Formula; Space group; Case; experimental value; Method; Remark; Result
alpha-O; C2/m; at 6 GPa; -; HSE06+D3; -; largest spin moment on one atom 0.831 μB
SrClBr; R-3m; -; -; HSE06; -; theoretical smallest direct gap 6.164 eV
W3Mo5; P4/mmm; -; -; HSE06; doubtful; density of states within about 0.2 eV of the Fermi level 0.394 states/eV per atom
YBaCuFeO5; P4mm, tetragonal; +2% [001] uniaxial strain; unstrained YBaCuFeO5 (P4mm): a = 3.86, c = 7.64 Å; r2SCAN; not the ground state; "lattice constant a 3.854 Å; lattice constant c 7.906 Å; density 6.020 g/cm³; mean distance to the nearest neighbour 2.067 Å; shortest distance from O to its first shell of neighbours 1.836 Å; longest distance from O to its first shell of neighbours 2.001 Å"
CdAl2S4; P-42m; -; -; MS2; -; energy of formation -1.1 eV per atom
Mn2Fe4AlSn5; Immm, orthorhombic; -; -; MACE-MPA-0 (machine-learned potential); -; energy of formation 0.0 eV per atom
CdZnSeTe; R3m; -; -; PBE0; -; theoretical smallest direct gap 1.471 eV
SrCuNiP2; I-4m2, tetragonal; -; -; PBEsol; -; "resistivity times mean free path, ρλ (in the basal plane) 17.30 10⁻¹⁶ Ω m²; resistivity times mean free path, ρλ (along c) 16.98 10⁻¹⁶ Ω m²; Poisson's ratio (Hill average) 0.220; longitudinal speed of sound in a polycrystal 5.908 km/s; transverse speed of sound in a polycrystal 3.539 km/s; elastic Debye temperature 469.0 K"